Simulation summary

According to rev-vdW-DF2, decomposition of adsorbed Al(CH3)I to adsorbed AlI and adsorbed CH3 on Al-terminated θ-CuAl2(001) has a d(Al–C) at the transition state for the bond being cleaved of 2.50 Å, a ν_imag of the transition state (magnitude, slab frozen) of 57 cm⁻¹, a net Bader charge of the adsorbate at the transition state of -0.71 e and a zero-point energy contribution to the forward activation barrier of -0.02 eV.
According to rev-vdW-DF2, the reaction Al(C2H5)2(acac)* → Al(C2H5)(acac)* + C2H5* on Al/Ni-terminated NiAl(110) (acac: acetylacetonate) has a d(Al–C) at the transition state for the bond being cleaved of 2.87 Å, a ν_imag of the transition state (magnitude, slab frozen) of 85 cm⁻¹, a net Bader charge of the adsorbate at the transition state of -1.29 e and a zero-point energy contribution to the forward activation barrier of -0.02 eV.
According to rev-vdW-DF2, Al(CH3CH(CH2)CH3)2Cl(ad) → Al(CH3CH(CH2)CH3)Cl(ad) + CH3CH(CH2)CH3(ad) on RhAl(110) (Al/Rh-terminated) has a d(Al–C) at the transition state for the bond being cleaved of 2.92 Å, a ν_imag of the transition state (magnitude, slab frozen) of 98 cm⁻¹, a net Bader charge of the adsorbate at the transition state of 0.13 e and a zero-point energy contribution to the forward activation barrier of 0.06 eV.
According to rev-vdW-DF2, the reaction Al(EtCp)I2* → AlI2* + (EtCp)* on Al/Ir-terminated IrAl(110) (remark: the barrier may be too low, as DFT didn't follow the whole path; the barrier may be far too high, as the path may not begin at the reactant's lowest pose) has a d(Al–C) at the transition state for the bond being cleaved of 3.05 Å, a ν_imag of the transition state (magnitude, slab frozen) of 24 cm⁻¹, a net Bader charge of the adsorbate at the transition state of -0.24 e and a zero-point energy contribution to the forward activation barrier of -0.03 eV.
At the rev-vdW-DF2 level, the reaction AlH2(Cp)* → AlH2* + (Cp)* on Al-terminated RuAl(100) shows a d(Al–C) at the transition state for the bond being cleaved of 2.74 Å, a ν_imag of the transition state (magnitude, slab frozen) of 55 cm⁻¹, a net Bader charge of the adsorbate at the transition state of -0.96 e and a zero-point energy contribution to the forward activation barrier of -0.08 eV.
At the rev-vdW-DF2 level, the reaction AlCpCl* → AlCl* + (Cp)* on Al/Sc-terminated Al3Sc(111) shows a d(Al–C) at the transition state for the bond being cleaved of 2.22 Å, a ν_imag of the transition state (magnitude, slab frozen) of 62 cm⁻¹ and a zero-point energy contribution to the forward activation barrier of -0.01 eV.
According to rev-vdW-DF2, Al(CH3)2ClF dissociation into Al(CH3)ClF and CH3 on the Al-terminated (110) surface of γ-TiAl has a d(Al–C) at the transition state for the bond being cleaved of 2.27 Å, a ν_imag of the transition state (magnitude, slab frozen) of 30 cm⁻¹, a net Bader charge of the adsorbate at the transition state of -1.12 e and a zero-point energy contribution to the forward activation barrier of 0.00 eV.
At the rev-vdW-DF2 level, the conversion of adsorbed AlH(CH3)2F and adsorbed TaF4 into adsorbed Ta(CH3)F4 and adsorbed AlH(CH3)F on Al-terminated Al3Ta(110) shows a d(Al–C) at the transition state for the bond being cleaved of 2.19 Å, a length of the forming C-Ta bond in the transition state of 2.45 Å, a ν_imag of the transition state (magnitude, slab frozen) of 298 cm⁻¹, a net Bader charge of the adsorbate at the transition state of -2.75 e and a zero-point energy contribution to the forward activation barrier of 0.01 eV.
According to rev-vdW-DF2, the reaction Al(CH2CHCH2)(C2H5)* → Al(C2H5)* + CH2CHCH2* on Al/Co-terminated CoAl(110) has a d(Al–C) at the transition state for the bond being cleaved of 3.28 Å, a ν_imag of the transition state (magnitude, slab frozen) of 79 cm⁻¹, a net Bader charge of the adsorbate at the transition state of 0.05 e and a zero-point energy contribution to the forward activation barrier of -0.05 eV.